Computed values

r2SCAN gives an interstitial O2 molecule in amorphous InGaZnO4 of low density (5.53 g/cm³) (at a site beside a void where it rests at charge 0 as a triplet O2 molecule, with O bonded to no metal, and O bonded to Zn at 2.38 Å) (remark: a learned potential made the glass; not checked against measurements, and a related check on crystals missed; one site in one model; in a larger cell the conduction band may take its electrons) an effective U of the defect of 0.25 eV.